1. In₇Lu (space group P4/mmm, tetragonal): r2SCAN density 8.08 g/cc, cohesive energy 2.81 eV per atom, D(E_F) 0.48 per eV per atom
2. BaLaO₆Ru₂ (space group R32, rhombohedral): r2SCAN maximum on-site magnetic moment 0.87 μ_B, magnetisation μ_0M 0.28 T, unsigned degree of spin polarisation at E_F 100 %, E(lowest non-FM order) − E(FM) 15.2 meV per magnetic atom
3. Ba2MgH6 (space group P-3m1): r2SCAN net spin moment 0.0 μB per atom
4. Cs2LiInF6 (space group R-3m): r2SCAN enthalpy of formation -3.0 eV per atom
5. Ba₃Mn₂O₈ (space group R3̄m, rhombohedral), element: Mn: PBEsol+U+V average U value from linear response theory 7.15 eV, metal–ligand Hubbard ⟨V⟩ (LR) 2.24 eV, fraction of d character at the top of the valence band in PBEsol+U+V 20 %
6. ZrS3 (space group P21/m): HSE06 calculated minimum direct band gap 2.06 eV; vs lab value: smallest direct gap 2.57 eV (ZrSe3 type, single crystal, E perpendicular to b, optical absorption)
7. LiMoSe₂ (space group P1̄, triclinic): HSE06 calculated minimum direct band gap 1.30 eV
8. B₆HfScW₂ (space group Amm2, orthorhombic): r2SCAN shear modulus 240.4 GPa, Young's modulus (Y) 561 GPa